{"compound": "NbS2", "space_group": "R-3m", "method": "LDA (VWN)", "average DOS within approximately ±0.4 eV of the Fermi level [states/eV per atom]": 0.530}